We ran r²SCAN on r²SCAN+rVV10 geometries on a Cl atom (bonded to Si of the surface; accepting an H bond from N) of reacted SiH2Cl2 (split into ClH4NSi (with NH2 from the slab, with no bond to the surface) and Cl (on Si)) on silicon (100) surface (2×1) whose dimers each carry one hydrogen atom and one NH2 group, with all the groups on the same side of the row (adsorbed at a surface density of 0.85 × 10¹⁴ per cm²) (remark: other products may be lower) and found that its Bader charge on Cl in the ground state is -0.78 e, its final-state partial charge on Cl from Bader analysis, including the charge of the core hole is -0.04 e and its increase in the adsorbate's Bader electron population with the core hole (an overestimate of the charge transfer) is 0.22.